Simulation summary

1. Al3PAs2 in Imm2, no. 44, -1.5% uniaxial strain along [010]: GGA-PBE mh* (harmonic average over directions) 0.270 m0, strain energy per atom 1.737 meV per atom, axial stress under uniaxial loading (tensile positive) -1.667 GPa
2. PbTi2SnO6 in P4/mmm, at 4.5 GPa: PBE+U mh* (harmonic average over directions) 0.390 m0
3. ordered Ga0.125Al0.875N in Cm, no. 8, at 2.5 GPa: GGA-PBEsol mh* (harmonic average over directions) 0.682 m0
4. GeSi5C6 in P31m, no. 157, +1% biaxial strain in the (10-10) plane: DFT-LDA mh* (harmonic average over directions) 0.685 m0, strain energy per atom 3.610 meV per atom, mean in-plane stress σ∥ (positive = tensile) 5.532 GPa